First-principles data

| formula | symmetry | theory | bulk modulus [GPa] |
|---|---|---|---|
| CaGaGe | P63/mmc | DFT (r2SCAN) | 55 |